gas-phase dissociative ionization e⁻ + RuMeCl2 → RuMeCl + Cl⁺ + 2 e⁻
functional: r2SCAN-D4//ωB97X-D3(BJ)
remark: not checked against measurements; a ground state's spin is unsure
thermodynamic energy threshold E_thr at 0 K: 16.91 eV

gas-phase ion-pair process e⁻ + GaH(NH2) → GaH⁺ + NH2⁻ + e⁻
functional: r2SCAN-D4//ωB97X-D3(BJ)
remark: not checked against measurements
thermodynamic energy threshold E_thr at 0 K: 10.09 eV

gas-phase electron-impact dissociative ionization e + WO2(NH2)2 → WO2(NH2)⁺ + NH2 + 2e
functional: CCSD(T)//ωB97X-D3(BJ)
remark: not checked against measurements
thermodynamic energy threshold E_thr at 0 K: 12.85 eV

gas-phase ion-pair process e⁻ + TiCl(NH2)2 → TiCl(NH2)⁺ + NH2⁻ + e⁻
functional: B2GP-PLYP-D3(BJ)//ωB97X-D3(BJ)
remark: not checked against measurements
thermodynamic energy threshold E_thr at 0 K: 10.53 eV

the gas-phase dissociative electron attachment e⁻ + ScO(OH) → ScO + OH⁻
functional: PBE0-D3(BJ)//ωB97X-D3(BJ)
remark: not checked against measurements
thermodynamic energy threshold E_thr at 0 K: 3.01 eV

dissociative electron ionisation of an isolated WH2Cl4 molecule into WH2Cl3⁺, atomic chlorine and 2 outgoing electrons
functional: PBE0-D3(BJ)//ωB97X-D3(BJ)
remark: not checked against measurements
thermodynamic energy threshold E_thr at 0 K: 10.93 eV

gas-phase dissociative ionization e⁻ + Si(NMe2)2(OMe) → Si(NMe2)(OMe)⁺ + NMe2 + 2 e⁻
functional: r2SCAN-D4//ωB97X-D3(BJ)
remark: not checked against measurements
thermodynamic energy threshold E_thr at 0 K: 9.70 eV

the gas-phase dissociative electron attachment e⁻ + InMe(OSiH3) → InMe⁻ + SiH3O
functional: B2GP-PLYP-D3(BJ)//ωB97X-D3(BJ)
remark: not checked against measurements
thermodynamic energy threshold E_thr at 0 K: 2.71 eV

gas-phase dissociative ionization e⁻ + SiH2(OEt) → SiH2⁺ + OEt + 2 e⁻
functional: r2SCAN-D4//ωB97X-D3(BJ)
remark: not checked against measurements; a structure keeps a stray imaginary mode
thermodynamic energy threshold E_thr at 0 K: 12.69 eV

gas-phase dissociative ionization e⁻ + RhMe(CO)4 → Rh(CO)4 + CH3⁺ + 2 e⁻
functional: r2SCAN-D4//ωB97X-D3(BJ)
remark: not checked against measurements
thermodynamic energy threshold E_thr at 0 K: 11.98 eV

gas-phase dissociative ionization e⁻ + RhCp(CO)(NCMe) → RhCp(NCMe)⁺ + CO + 2 e⁻, NCMe: acetonitrile
functional: B2GP-PLYP-D3(BJ)//ωB97X-D3(BJ)
remark: not checked against measurements
thermodynamic energy threshold E_thr at 0 K: 8.04 eV

the gas-phase dissociative ionization e⁻ + SiF3Cl → SiF3⁺ + Cl + 2 e⁻
functional: B2GP-PLYP-D3(BJ)//ωB97X-D3(BJ)
remark: not checked against measurements
thermodynamic energy threshold E_thr at 0 K: 14.05 eV